{"compound": "MgSb3", "space_group": "Pmm2", "method": "r²SCAN+rVV10", "N(EF) including spin-orbit coupling [per eV per atom]": 0.30}
{"compound": "MnAgTl₂Br₆", "space_group": "C2/m", "method": "r²SCAN+U+rVV10", "N(EF) including spin-orbit coupling [per eV per atom]": 0.14}
{"compound": "PtSc₃", "space_group": "Cmcm", "method": "DFT (r2SCAN)", "N(EF) including spin-orbit coupling [per eV per atom]": 0.91, "cohesion energy calculated with SO coupling [eV per atom]": 5.03}
{"compound": "Rh2PtSb", "space_group": "P4/mmm", "method": "DFT (r2SCAN)", "N(EF) including spin-orbit coupling [per eV per atom]": 0.68}